Calculated properties

## hexagonal Zr2NS (space group P6_3/mmc), in the unit cell of Zr2CS
r²SCAN results
room-temperature resistivity: 33 μΩ·cm

## CuAl4 (space group R-3m)
PBEsol results
room-temperature resistivity: 5 μΩ·cm

## monoclinic W3MoN4 (space group Pm)
r²SCAN results
remark: doubtful
room-temperature resistivity: 67 μΩ·cm

## tetragonal ZrGaAl (space group P4/nmm)
r²SCAN results
room-temperature resistivity: 26 μΩ·cm